Calculated properties

Within r²SCAN, GaCuGeS4 (I-4, #82) is found to have a net magnetization of 0.00 μB/atom.